First-principles data

[LAK on r2SCAN geometries] amorphous In-Ga-Zn oxide (In:Ga:Zn = 2:3:1), Ga atom (bonded to 4 O; 3.39 Å from the defect) at interstitial H (charge -1; as a hydroxyl; nearest metals Ga at 2.5 Å, In at 2.6 Å, In at 2.7 Å, In at 3.0 Å and In at 3.2 Å) (remark: such values missed their lab check; a learned potential made the glass; it may ionize in a larger cell; metals trap two of the electrons, and in HSE06 such forms are almost never as stable as charge +1): quadrupole coupling C_Q of ⁷¹Ga = -18.4 MHz